[r²SCAN+rVV10] Sn2SiSe4 (Cm, no. 8): DOS effective mass m_d* of the conduction band = 0.94 m_0, effective DOS N_c (T = 300 K) = 2.3e+19 cm⁻³, gap to the next-higher conduction band = 0.40 eV, effective hole mass = 0.23 m_0, hole density-of-states effective mass = 0.50 m_0, effective density of states at the valence band edge at room temperature = 8.8e+18 cm⁻³
[r²SCAN+rVV10] ordered Sr3BiSb0.5P0.5 (P21/c, no. 14): DOS effective mass m_d* of the conduction band = 0.16 m_0, effective DOS N_c (T = 300 K) = 1.6e+18 cm⁻³, gap to the next-higher conduction band = 0.41 eV, effective hole mass = 1.7 m_0, hole density-of-states effective mass = 1.7 m_0, effective density of states at the valence band edge at room temperature = 5.5e+19 cm⁻³
[r²SCAN+rVV10] Cs6PbCl8 (R-3, no. 148): DOS effective mass m_d* of the conduction band = 4.9 m_0, effective DOS N_c (T = 300 K) = 2.7e+20 cm⁻³, gap to the next-higher conduction band = 0.05 eV, effective hole mass = 15 m_0, hole density-of-states effective mass = 11 m_0, effective density of states at the valence band edge at room temperature = 8.6e+20 cm⁻³
[r²SCAN+U] Sc4V2O9 (P-3c1, no. 165): DOS effective mass m_d* of the conduction band = 6.6 m_0, effective DOS N_c (T = 300 K) = 4.3e+20 cm⁻³, ΔE to next CB (same spin) = 0.00 eV, effective hole mass = 38 m_0, hole density-of-states effective mass = 17 m_0, effective density of states at the valence band edge at room temperature = 1.7e+21 cm⁻³